{"compound": "film of tetragonal Y2BiO2(101) on fcc Cu(111), lattice match 4", "method": "r²SCAN+rVV10", "work of separation [J/m²]": 1.38, "shortest distance across [Å]": 2.24, "contact potential [eV]": -1.36}
{"compound": "film of rock-salt KF(100) on cubic LiBr(100), lattice match 2", "method": "r²SCAN+rVV10", "work of separation [J/m²]": 0.270, "shortest distance across [Å]": 1.78, "interface dipole [eV]": -1.32}
{"compound": "film of orthorhombic Ni3B(011) on tetragonal ZrSiS(001)", "method": "r²SCAN+rVV10", "work of separation [J/m²]": 1.97, "shortest distance across [Å]": 2.11, "contact potential [eV]": 0.126}
{"compound": "Au(001)/TaN-terminated ε-Fe2N-structured Ta2N(10−11) interface", "method": "r²SCAN+rVV10", "work of separation [J/m²]": 2.57, "work of adhesion (at most twice the metal's surface energy) [J/m²]": 2.57, "contact angle [degrees]": 32.0, "spacing [Å]": 1.83}
{"compound": "tetragonal YCu2Si2", "space_group": "I4/mmm", "method": "r²SCAN", "magnetic moment [μB/atom]": 0.00}
{"compound": "F-43m CuI(110) on P42/nmc ZrO2(100)", "method": "r²SCAN+rVV10 with HSE06 band edges", "valence offset (film less substrate) [eV]": 2.51, "conduction offset (film less substrate) [eV]": -0.627}
{"compound": "film of fcc Au(110) on cubic Rb2PbCl6(110)", "method": "r²SCAN+rVV10", "shortest distance across [Å]": 2.47, "interface dipole [eV]": -0.991}
{"compound": "Fm-3m Pd(110) on F-43m BeS(110)", "method": "r²SCAN+rVV10 with HSE06 band edges", "remark": "this method failed a lab check: a barrier's change between two metals on one substrate", "electron barrier [eV]": 1.89, "hole barrier [eV]": 2.19}
{"compound": "cubic InP(100)/monoclinic Ga2O3(100) heterostructure", "method": "r²SCAN+rVV10 with HSE06 band edges", "valence offset (film less substrate) [eV]": 2.93, "conduction offset (film less substrate) [eV]": 0.144}
{"compound": "W/CdTe(110) Schottky junction", "method": "r²SCAN with HSE06 band edges", "remark": "this method failed a lab check: a barrier's change between two contacts on one III–V crystal; this method failed a lab check: a barrier's change between two nitrides or other such compounds on Si or Ge", "electron barrier [eV]": -0.241, "hole barrier [eV]": 1.48, "lab value": "W on CdTe: Schottky barrier for holes 1.05 eV"}
{"compound": "Be/Ga2AsP(110) Schottky junction", "method": "r²SCAN with HSE06 band edges", "remark": "this method failed a lab check: a barrier's change between two contacts on one III–V crystal; this method failed a lab check: a barrier's change between two nitrides or other such compounds on Si or Ge", "electron barrier [eV]": 1.01, "hole barrier [eV]": 0.796}
{"compound": "film of D8m V5Si3(110) on CsCl-type NdCd(110)", "method": "r²SCAN+rVV10", "work of separation [J/m²]": 2.70, "shortest distance across [Å]": 2.67, "contact potential [eV]": 0.625}
{"compound": "film of cubic NaCl(110) on perovskite YScO3(100)", "method": "r²SCAN+rVV10", "work of separation [J/m²]": 0.924, "shortest distance across [Å]": 2.18, "interface dipole [eV]": -0.769}
{"compound": "InOCl/GaS vdW heterojunction", "method": "HSE06 with r²SCAN's spin-orbit shift", "calculated lower sheet's gap [eV]": 3.30, "calculated upper sheet's gap [eV]": 4.25}
{"compound": "Fm-3m TiN(100) on I4/mmm K2UO4(001)", "method": "r²SCAN+rVV10", "shortest distance across [Å]": 1.89, "interface dipole [eV]": 0.758}
{"compound": "P42/mnm MoO2(100) on R-3m Sr3V2O8(0001), fit 2", "method": "r²SCAN+rVV10 with HSE06 band edges", "remark": "this method failed a lab check: a barrier's change between two metals on one substrate", "electron barrier [eV]": 4.45, "hole barrier [eV]": 0.779}
{"compound": "film of α-Al(100) on sillenite Bi12SiO20(110), lattice match 2", "method": "r²SCAN+rVV10", "remark": "this method failed a lab check: work of separation", "work of separation [J/m²]": 1.69}
{"compound": "orthorhombic Zn2SnO4(101) [spinel (111)]/zircon-type TaBO4(100) heterostructure", "method": "r²SCAN+rVV10 with HSE06 band edges", "valence offset (film less substrate) [eV]": 1.57, "conduction offset (film less substrate) [eV]": -0.909}
{"compound": "film of B2 HoRh(110) on rhombohedral InGaZnO4(11-20)", "method": "r²SCAN+rVV10", "remark": "this method failed a lab check: work of separation", "work of separation [J/m²]": 2.74}
{"compound": "amorphous Hf0.9Mg0.1O1.16N0.5 on 4H-SiC", "method": "dielectric-dependent PBE0", "remark": "a learned potential made the glass", "calculated insulator gap [eV]": 4.41}
{"compound": "tetragonal SrWO4(101)/orthorhombic SrCaSn(101) heterostructure", "method": "r²SCAN+rVV10 with HSE06 band edges", "valence offset (film less substrate) [eV]": -5.03, "conduction offset (film less substrate) [eV]": 0.299}
{"compound": "film of fcc Pb(110) on monoclinic Ta2Se3(10-1)", "method": "r²SCAN+rVV10", "work of separation [J/m²]": 0.598, "shortest distance across [Å]": 3.07, "contact potential [eV]": -0.752}
{"compound": "film of monoclinic As2Te3(100) on hexagonal YCuO2(10-10)", "method": "r²SCAN+rVV10", "work of separation [J/m²]": 0.339, "shortest distance across [Å]": 2.81, "interface dipole [eV]": -0.00665}
{"compound": "hexagonal MoS2(0001)/cubic CeO2(111) heterostructure", "method": "r²SCAN+rVV10 with HSE06 band edges", "valence offset (film less substrate) [eV]": 1.33, "conduction offset (film less substrate) [eV]": -0.698}